Computed values

[HSE06 hybrid DFT] Mg₂ZnCd₃O₆ (Cm): computed maximum gap around the Fermi energy = 1.830 eV, computed HOMO-LUMO gap = 1.830 eV
[DFT-LDA] CsKTeCl₆ (F4̄3m), neutral vacant Cl site (VCl), 36-atom simulation cell (remark: doubtful): total spin magnetic moment of the cell = 1 μ_B
[SevenNet-0 (machine-learned potential)] NbW₃Mo₃ (R3m), neutral vacant Mo site (VMo) (next to 3 Mo, 3 Nb and 2 W), 28-atom supercell, elemental reference states: E_form = 2.30 eV
[DFT (PBE)] Li₄ICl₃ (Pm3̄m): average electronic part of the relative permittivity = 3.211, static refractive index n(0) averaged over directions = 1.792, birefringence Δn (ne − no) = 0.000